Computed values

Q: What does HSE06 on r2SCAN geometries give for an In atom (neighbours O at 2.07, 2.10, 2.11, 2.23, 2.41 and 2.54 Å; nearest metal In at 3.13 Å; 5.54 Å from the defect) at an O vacancy holding one H (charge 0; as H on metal; the missing O was bonded to 3 In; nearest metals In at 2.3 Å, In at 2.3 Å, In at 3.0 Å, Zn at 3.2 Å and Ga at 3.2 Å) in low-density non-crystalline InGaZnO4 (mass density 4.75 g/cm³) (remark: not checked against measurements; a learned potential made the glass; this method's Ga and In couplings were 30 to 70% too small in two measured radicals; the isotropic part lacks core polarization; this form is never the stable one in HSE06)?
A: The isotropic hyperfine parameter a for In-115 is 74.8 MHz, the smallest-magnitude principal value of the ¹¹⁵In hyperfine tensor is 73.8 MHz, the principal value of A(¹¹⁵In) with the second-largest magnitude is 74.7 MHz and the largest-magnitude principal value of the ¹¹⁵In hyperfine tensor is 75.9 MHz.

Task: estimate the LAK on r2SCAN geometries result for the metal with the most spin at an O vacancy holding one H (charge 0; with one electron trapped on metals) in a-In–Ga–Zn–O with cation ratio In:Ga:Zn = 5:1:3 (remark: not checked against measurements; a learned potential made the glass; the isotropic part lacks core polarization; such forms are almost never the stable ones; some sites may ionize in a larger cell; some sites aren't minima in HSE06; some sites ionize in HSE06).
Answer: a_iso(¹¹⁵In), mean of 4 In sites 3321 MHz, minimum isotropic ¹¹⁵In hyperfine coupling constant among 4 sites where that atom is In 1508 MHz, maximum ¹¹⁵In a_iso across the 4 sites where that metal is indium 5605 MHz and scatter (1σ) of the isotropic ¹¹⁵In hyperfine coupling over 4 sites where that is In 1707 MHz